Crystal & Space group & System & Method & Remark & Result \\
\hline
AlCrV2O8 & C2/m & - & r2SCAN+U & - & minimum optical phonon frequency at q = 0 81 cm-1 \\
Mg$_{15}$Ti$_{2}$O$_{14}$NF$_{4}$ & Pm & - & r²SCAN & - & formation energy -3.03 eV per atom \\
Fe$_{4}$Co$_{3}$IrAl$_{5}$Si$_{3}$ & R3m & - & PBEsol & - & magnetic moment 0.00 μ_B/atom \\
Ni$_{2}$PdSb & I4/mmm & - & r²SCAN & - & D$_{calc}$ 10.35 g/cm^3; cohesion energy 4.12 eV per atom; total density of states (TDOS) at E$_{F}$ 0.353 per eV per atom \\
Cs$_{2}$Ni$_{2}$O$_{3}$ & C2/m & - & HSE06 & - & magnetic moment 0.00 μ_B/atom \\
V$_{9}$CN$_{8}$ & P-6m2 & - & r²SCAN & - & bulk modulus B 350 GPa \\
orthorhombic dinickel silicide & - & - & r2SCAN, for the best-conducting or the mean polarisation & above a zero of ε1 at 1.66 eV that is too damped to count & lowest plasmon energy for the electric field along the most conductive direction or averaged over directions 21.58 eV \\
MgCdZn$_{2}$Te$_{4}$ & Cm & carriers: both & HSE06 & - & HSE06 electron effective mass along the lightest direction 0.13 m_e; m$_{e}$* (HSE06, heaviest direction) 0.17 m_e; assured electron density-of-states effective mass (HSE06) 0.13 m_e; HSE06 Fermi surface complexity factor for electrons 0.9; assured electron complexity factor (HSE06) 0.9; smallest HSE06 direct gap between the first and second conduction bands near the band edge 1.02 eV \\